{"compound": "Mn7Fe", "space_group": "Fm-3m", "system": "neutral Fe vacancy, 32-atom cell", "method": "PBEsol+DMFT", "largest lasting moment of a d shell in the paramagnet [μB]": 0.658, "largest instantaneous moment of a d shell [μB]": 2.146}
{"compound": "layered hexagonal MgMoN2", "system": "substitutional tellurium impurity at the magnesium site (TeMg), substituted fraction x = 1/8", "method": "PBEsol+DMFT", "largest lasting moment of a d shell in the paramagnet [μB]": 0.092, "largest instantaneous moment of a d shell [μB]": 1.678}
{"compound": "VMn2Zn", "space_group": "P4/mmm, No. 123", "method": "PBEsol+DMFT", "largest lasting moment of a d shell in the paramagnet [μB]": 2.238, "largest instantaneous moment of a d shell [μB]": 2.883}
{"compound": "Cr4SbSe8", "space_group": "R-3m, No. 166", "system": "substitutional sulfur impurity at the selenium site (SSe) (3-fold site), substituted fraction x = 1/16", "method": "PBEsol+DMFT", "largest lasting moment of a d shell in the paramagnet [μB]": 3.348, "largest instantaneous moment of a d shell [μB]": 3.570}
{"compound": "Sr2Rh2GeSi", "space_group": "P4mm", "method": "PBEsol+DMFT", "largest lasting moment of a d shell in the paramagnet [μB]": 0.000, "largest instantaneous moment of a d shell [μB]": 1.145}
{"compound": "α-Sr2VO4", "space_group": "I4/mmm, No. 139", "system": "substitutional cobalt impurity at the vanadium site (Co_V), substituted fraction x = 1/5", "method": "PBEsol+DMFT", "largest lasting moment of a d shell in the paramagnet [μB]": 2.720, "largest instantaneous moment of a d shell [μB]": 2.776}
{"compound": "Zr7TiO4", "space_group": "P3m1, No. 156", "method": "PBEsol+DMFT", "largest lasting moment of a d shell in the paramagnet [μB]": 0.077, "largest instantaneous moment of a d shell [μB]": 1.473, "mass enhancement of the quasiparticles": 1.036}
{"compound": "η-Ti4Cu2O", "system": "substitutional nickel impurity at the copper site (NiCu), substituted fraction x = 1/8", "method": "PBEsol+DMFT", "largest lasting moment of a d shell in the paramagnet [μB]": 0.438, "largest instantaneous moment of a d shell [μB]": 1.689}
{"compound": "HMnNiO3", "space_group": "Cmc21, No. 36", "system": "substitutional silver impurity at the manganese site (AgMn), substituted fraction x = 1/4", "method": "PBEsol+DMFT", "largest lasting moment of a d shell in the paramagnet [μB]": 3.904, "largest instantaneous moment of a d shell [μB]": 3.985}
{"compound": "CoCuAl", "space_group": "F-43m, No. 216", "system": "substitutional zinc impurity at the copper site (ZnCu), substituted fraction x = 1/8", "method": "PBEsol+DMFT", "largest lasting moment of a d shell in the paramagnet [μB]": 0.446, "largest instantaneous moment of a d shell [μB]": 1.476}
{"compound": "VMo2TaS8", "space_group": "P-6m2, No. 187", "system": "neutral sulfur vacancy (Vac_S) (site 4 of 4), supercell of 36 atoms", "method": "PBEsol+DMFT", "largest lasting moment of a d shell in the paramagnet [μB]": 0.763, "largest instantaneous moment of a d shell [μB]": 1.914}
{"compound": "V3C2", "space_group": "R-3c", "system": "(0001) surface, 6.8 Å film", "method": "PBEsol+DMFT", "largest lasting moment of a d shell in the paramagnet [μB]": 0.579, "largest instantaneous moment of a d shell [μB]": 1.875, "mass enhancement of the quasiparticles": 1.549}